Calculated properties

The (100) face of CsGdTe4 (P4/nbm, tetragonal) (film thickness 6.8 Å) was studied in DFT (PBEsol), where its specific surface energy equals 0.4 J/m2. The (11-20) face of BaCaCu2Si2 (P-3m1, trigonal) (film thickness 4.1 Å) was studied in AM05, where its vacuum work function equals 2.9 eV. A neutral Ga vacancy (site 1 of 3) in Ga3Al3P4As2 (P3m1, trigonal) (48-atom simulation cell) was studied in DFT (PBEsol) (remark: doubtful: the moment doesn't fit the electron count, so bands are partly filled on this k-mesh), where its net μ_spin per cell equals 0.778 Bohr magnetons and its maximum site-projected spin moment equals 0.225 Bohr magnetons. A neutral Zr vacancy in HfZr2B6 (P-31m, trigonal) (27-atom simulation cell) was studied in r²SCAN+SOC, where its density of states within about 0.4 eV of the Fermi energy equals 0.174 states/eV per atom. A neutral Pt vacancy in Mn2FePt2Ni7 (Cmmm) (24-atom cell) was studied in DFT (r2SCAN), where its density of states within about 0.4 eV of the Fermi energy equals 0.620 states/eV per atom, its spin polarisation near the Fermi level equals -43.23 %, its net μ_spin per cell equals 31.75 Bohr magnetons and its maximum site-projected spin moment equals 3.833 Bohr magnetons. The (101) face of PdS (P42/mmc, tetragonal) (film thickness 6.0 Å) was studied in r²SCAN+rVV10, where its vacuum work function equals 5.9 eV. The (110) surface of Ti4CoZn3 (P4/mmm) (4.3 Å film) was studied in DFT (PBEsol), where its average nearest-neighbor distance equals 2.512 Å, its slab thickness d between the centres of the outermost atoms equals 2.900 Å and its minimum distance between any two atoms equals 2.293 Å. Within rVV10, HfSn3Te4 (I4mm, tetragonal) is found to have a cell volume per atom of 32 Å³ per atom.